- tetragonal Al<sub>2</sub>PtCo in P4/mmm, #123, on the lattice of CoNiAl2: LDA (VWN) DOS near E<sub>F</sub> (about ±0.2 eV) 0.551 states/eV per atom, Fermi velocity averaged over the Fermi surface 4.381 10⁵ m/s, spin polarization near the Fermi level -7.95 %, maximum atom-resolved spin moment 0.466 μB